Computed values

Au$_{2}$SnSb$_{2}$ [C2/m] by DFT-r2SCAN → calculated band gap 0.00 eV